## tetragonal Al1 Ga2 Zr1 (110) surface (I4/mmm)
r2SCAN results
surface energy: 1.40 J m⁻²

## hcp metallic rhodium (101̄0) surface (P6₃/mmc)
PBE results
surface energy: 2.07 J m⁻²

## Pb (Fm-3m), (001) surface
r2SCAN results
surface energy: 0.29 J m⁻²
expt.: Pb (Fm-3m): mean surface energy 0.56 J/m² (generally measured just below the melting point)

## hexagonal Be1 Si1 Sr1 (101̄3) surface (P6₃/mmc)
r2SCAN results
surface energy: 1.11 J m⁻²

## Cs2Ru3Rh3P5 (Imm2), (001) surface, another cut
r2SCAN+rVV10 results
surface energy: 0.70 J m⁻²

## cubic Ac1 In1 (211) surface (Pm3̄m)
r2SCAN+rVV10 results
surface energy: 0.93 J m⁻²

## orthorhombic Ni1 Pt1 Si1 (110) surface (Pnma), without spin polarization
r2SCAN results
surface energy: 1.75 J m⁻²

## KLaPt4 (F-43m), (111) surface
r2SCAN+rVV10 results
surface energy: 1.28 J m⁻²

## CrB-type ZrAl (Cmcm), (111) surface
r2SCAN results
surface energy: 1.73 J m⁻²

## Cs2Cu(SH)S (C2/m), (100) surface, another cut
r2SCAN+rVV10 results
surface energy: 0.22 J m⁻²

## demicheleite-(I) (BiSI) (Pnma), (101) surface
r2SCAN+rVV10 results
surface energy: 0.22 J m⁻²

## tetragonal B1 Bi1 O3 Ra3 (100) surface (P4̄2₁m)
r2SCAN+rVV10 results
surface energy: 0.59 J m⁻²